Task: estimate the RPBE//r2SCAN+rVV10 result for the reaction SiH2(g) → SiH2* (addition to dangling bonds; the Si atom bridges the two sites) at neighbouring atoms of two dimers in one row (bare Si and bare Si) on 2×1-reconstructed clean Si(001) (2.36 nm² supercell) (remark: r2SCAN+rVV10 missed its lab check on barriers; a lower path may exist; a state with two lone dangling bonds may have a lower, spin-polarized form; a structure isn't fully relaxed).
Answer: ETS relative to separated reactants -1.93 eV